Calculated properties

DFT (LDA) gives Mo6NiRh (Pm-3) (+2% biaxial strain in the (110) plane, other dimensions held) a computed band gap Eg of 0.0 eV.
PBE0@PBE predicts that Hf1 O4 Sn1 (P4̄m2) has a computed band gap Eg of 3.9 eV.
DFT-PBEsol predicts that wurtzite LaN has a computed band gap Eg of 1.0 eV.
Experimentally, ZnCr2Se4 (Fd-3m) has an optical gap of 1.28 eV (spinel, optical measurement). HSEsol gives spinel ZnCr₂Se₄ a computed band gap Eg of 1.1 eV.